Calculated properties

Formula	System	Method	Remark	Reacting N-H distance at the transition state [Å]	Reacting O-H distance at the transition state [Å]
a-HfO<sub>2</sub> slab with 6.7 surface OH per nm²	reaction Hf(NMe2)4 → HfC8H24N4(H)* (in which the surface's O-H bond parts, with what it took from the surface in brackets; Hf(NMe2)4 = tetrakis(dimethylamido)hafnium) at a full inhibitor layer of ethanethiol (bound by EtSH + OH* → C2H5S* + H2O; 3.3 per nm²), supercell area of 1.19 nm²	r2SCAN+rVV10	an unconfirmed saddle; one patch of a glass that a learned potential made	1.60	1.08